First-principles data

DFT (r2SCAN) gives Ga4AlBAs6 in P3m1, No. 156 (using the Ga4AlBP6 cell parameters) a Hill shear modulus of 53.97 GPa, a polycrystalline Young's modulus (Hill) of 142.2 GPa, a c11 of 206.5 GPa, a c12 of 87.66 GPa and a c13 of 84.06 GPa.